First-principles data

Within rev-vdW-DF2, c-C(CHCH)CCHCHCH/Rh(211) (remark: this method missed its lab check) is found to have a reaction energy of formation from gaseous CH₄ and gaseous H₂ of 6.07 eV.
Within r²SCAN ΔSCF on r²SCAN+rVV10 geometries, a surface In atom (bonded to 3 O, and to O of the adsorbate; 1.5 Å below the adsorbate-free surface's top heavy atom) beside reacted H2O (split into OH (on Ga and In) and H (on O)) on clean amorphous InGaZnO₄ (adsorbate coverage of 0.86 per nm²) (remark: its lab check passed, but had no case like this; one small patch, and a learned potential made the glass; other products may be lower) is found to have a XPS chemical shift of In 3d5/2 from the substrate component of 0.79 eV, an initial-state contribution to the substrate-referenced indium 3d5/2 binding-energy shift of 0.67 eV and a core-hole screening contribution to the In 3d5/2 BE shift relative to the substrate signal of 0.12 eV.
Within HSE06 + Boltzmann transport with a constant mean free path, orthorhombic ScRuSi (r2SCAN-optimized geometry with lattice parameters b < a < c) (remark: not checked against measurements) is found to have a transverse orbital magnetoresistance Δρ/ρ at Bλ = 100 T nm (averaged over three axes) of 1.4 %, a transverse orbital magnetoresistance Δρ/ρ at Bλ = 1000 T nm (averaged over three axes) of 40 %, a longitudinal orbital magnetoresistance Δρ/ρ at Bℓ = 100 T nm, averaged over three axes of 0.75 % and a longitudinal orbital magnetoresistance Δρ/ρ at Bℓ = 1000 T nm, averaged over three axes of 16 %.
Cu on Ti's site in rutile TiO2 (P42/mnm) (charge 0, spin 3/2, about C1 symmetry, nucleus: Ti with 6 O at 1.81 to 2.14 Å, 3.06 Å from the atom with the most spin) was studied in hybrid DFT (HSE06) (remark: not checked against measurements; a lower, rearranged state exists; the sign means little, as η is near 1), where its nuclear quadrupole coupling constant C_Q of ⁴⁷Ti equals -22.6 MHz and its EFG asymmetry parameter η equals 0.94.
Within r²SCAN+rVV10, an unsupported 8-cation-layer slab model of the (011̄2) surface of α-Al₂O₃ (corundum, R3̄c) (indexed with a = 4.8 Å, b = 4.8 Å, c = 13.0 Å, clean slab biaxially strained by -2%) (remark: not checked against measurements; the k-mesh can miss a band edge) is found to have an E_vac − E_CBM(bulk) averaged over both faces of -0.18 eV.
the second transition state in the aqueous cleavage of the Si-O bond of SiF3-OSi(OSiH3)3 (a cluster model of SiO2) by acid hydrolysis with H3O⁺ (3 further explicit waters, etchant at 1 mol/L, associative path; at this point: H transfer) was studied in B3LYP-D4/C-PCM, where its interatomic distance r(Si-O) for the bond to the departing group equals 1.642 Å and its magnitude of the imaginary vibrational frequency equals 536 cm-1.
Al(C₂H₅)Cl₂(ads) → AlCl₂(ads) + C₂H₅(ads) on Al-terminated theta-CuAl₂(001) was studied in rev-vdW-DF2, where its length of the breaking Al-C bond in the transition state equals 2.70 Å, its imaginary frequency of the transition state (magnitude, rigid slab) equals 101 cm-1, its net Bader charge of the adsorbate at the transition state equals -0.74 e and its zero-point energy correction to the forward activation energy equals -0.02 eV.
A Mo atom (in F5Mo; bonded to 5 F, and to Co of the surface) of the adsorbed product of the step MoF6 → MoF5* + F* on pristine Co(0001) (adsorbate coverage of 1.19 per nm²) was studied in r²SCAN on r²SCAN+rVV10 geometries (remark: the product may have lower forms), where its Bader atomic charge q(Mo) in the electronic ground state equals 2.10 e, its final-state Bader charge of Mo, including the core-hole charge equals 1.80 e, its m_spin at the Mo site (ground state) equals -1.73 μB, its Mo local spin moment in the core-ionized state equals -2.04 μB and its adsorbate's uptake of Bader electrons in response to core ionisation (overstates the charge transfer) equals 1.12.
Within PBEsol on rescaled r²SCAN geometries (VASP), interstitial copper at an intrinsic stacking fault on the (111) plane of Si (Fd3̄m) (q = +1) (remark: not checked against measurements) is found to have a defect–fault interaction energy at the energetically preferred fault site, negative if attractive of 0.009 eV.
Within DFT (r2SCAN), vacancy-assisted diffusion of substitutional Ge on Ir sites in face-centered cubic Ir (path: the lowest for long-range travel) (remark: the same calculation in PBEsol missed its lab check) is found to have a migration volume ΔV_m = ∂E_m/∂P of 2.8 Å³, a lowest slope of migration energy vs. tensile biaxial strain in the (111) plane among hop orientations of -169 meV/%, a rate of change of the diffusion barrier with equibiaxial tensile strain in the (111) plane, highest value over orientations of -34 meV/%, a (∂E_m/∂ε)_min over orientations, uniaxial stress along [100], tension positive of -120 meV/% and an upper limit over orientations of the slope of hopping barrier versus tensile strain, uniaxial loading along [100] of 17 meV/%.
Within optB88-vdW//rev-vdW-DF2, the reaction 2 Ru(chd)(CO)3(g) + 3 SiH3N(CH3)2(g) → Ru2Si3(s) + 2 C6H6(g) + 3 CH3NCH2(g) + 6 CO(g) + 8 H2(g) (chd: 1,3-cyclohexadiene) (remark: this method missed its lab check, putting depositions too far uphill) is found to have a reaction energy (electronic) of 6.26 eV, a reaction Gibbs energy at 200 °C with all gaseous species at partial pressures of 1 bar of -3.90 eV, a reaction Gibbs energy at 300 °C with all gaseous species at partial pressures of 1 bar of -5.71 eV and a reaction Gibbs energy at 400 °C with all gaseous species at partial pressures of 1 bar of -7.52 eV.
Within r²SCAN with semicore states, an O atom (bonded to 3 In and 1 Zn at 1.96 to 2.30 Å) in a-In–Ga–Zn–O with cation ratio In:Ga:Zn = 1:1:2 (quenched, defect-free, sample ID 5) (remark: such values missed their lab check; a learned potential made the glass) is found to have a ¹⁷O quadrupolar coupling constant C_Q of -1.92 MHz.